Computed values

We ran ωB97X-D3(BJ) on gaseous RhCl2(OH)⁺ (doublet, cation of: dichloro(hydroxo)rhodium) and found that its Hirshfeld charge on the Rh atom is 0.78 e, its Hirshfeld charge on each Cl atom is 0.07 e, its Hirshfeld charge on the hydroxo ligand is 0.07 e, its Hirshfeld spin population on the Rh atom is 0.58, its Hirshfeld spin population on each Cl atom is 0.15 and its Hirshfeld spin population on the hydroxo ligand is 0.11.
When gaseous Rh(MeCp)⁺ (doublet, cation of: (methylcyclopentadienyl)rhodium) is calculated with ωB97X-D3(BJ), the Hirshfeld charge on the Rh atom is 0.55 e, the Hirshfeld charge on the methylcyclopentadienyl ligand is 0.45 e, the Hirshfeld spin population on the Rh atom is 0.78 and the Hirshfeld spin population on the methylcyclopentadienyl ligand is 0.22.
We ran ωB97X-D3(BJ) on gaseous RhCp(CO)(PH3)⁻ (doublet, anion of: carbonyl(cyclopentadienyl)(phosphine)rhodium) and found that its Hirshfeld charge on the Rh atom is 0.07 e, its Hirshfeld charge on the cyclopentadienyl ligand is -0.62 e, its Hirshfeld charge on the carbonyl ligand is -0.35 e, its Hirshfeld charge on the phosphine ligand is -0.10 e, its Hirshfeld spin population on the Rh atom is 0.54 and its Hirshfeld spin population on the cyclopentadienyl ligand is 0.19.
When gaseous RhCp(CO)(PH3)⁺ (doublet, cation of: carbonyl(cyclopentadienyl)(phosphine)rhodium) is calculated with ωB97X-D3(BJ), the Hirshfeld charge on the Rh atom is 0.32 e, the Hirshfeld charge on the cyclopentadienyl ligand is 0.27 e, the Hirshfeld charge on the carbonyl ligand is 0.09 e, the Hirshfeld charge on the phosphine ligand is 0.32 e, the Hirshfeld spin population on the Rh atom is 0.61 and the Hirshfeld spin population on the cyclopentadienyl ligand is 0.29.